Calculated properties

compound  symmetry  theory  result
magnesium niobate (MgNb2O6)  P4_2/mnm  r2SCAN with spin–orbit coupling  valence spin splitting 0.00 meV; valence spin splitting coefficient α 0.00 eV Å; conduction spin splitting 0.00 meV; conduction spin splitting coefficient α 0.00 eV Å
Li2MgI2Br2  Cmmm  r2SCAN with spin–orbit coupling  valence spin splitting 0.00 meV; valence spin splitting coefficient α 0.00 eV Å; conduction spin splitting 0.00 meV; conduction spin splitting coefficient α 0.00 eV Å
FrBe2(BO3)F2  R32  r2SCAN with spin–orbit coupling  valence spin splitting 16 meV; valence spin splitting coefficient α 0.09 eV Å; conduction spin splitting 0.00 meV
Hg2SiO4  Fddd  r2SCAN with spin–orbit coupling  valence spin splitting 0.00 meV; valence spin splitting coefficient α 0.00 eV Å; conduction spin splitting 0.00 meV; conduction spin splitting coefficient α 0.00 eV Å
KIn2Sn2Cl7  Imm2  r2SCAN with spin–orbit coupling  valence spin splitting 13 meV; conduction spin splitting 230 meV; conduction spin splitting coefficient α 1.3 eV Å
K2Sr(SeO4)2  R-3m  r2SCAN with spin–orbit coupling  valence spin splitting 0.00 meV; valence spin splitting coefficient α 0.00 eV Å; conduction spin splitting 0.00 meV; conduction spin splitting coefficient α 0.00 eV Å
CaBeB14  Imma  r2SCAN with spin–orbit coupling  valence spin splitting 0.00 meV; valence spin splitting coefficient α 0.00 eV Å; conduction spin splitting 0.00 meV; conduction spin splitting coefficient α 0.00 eV Å
C15H11Cl2NO4  P-1  r2SCAN with spin–orbit coupling  valence spin splitting 0.00 meV; valence spin splitting coefficient α 0.00 eV Å; conduction spin splitting 0.00 meV; conduction spin splitting coefficient α 0.00 eV Å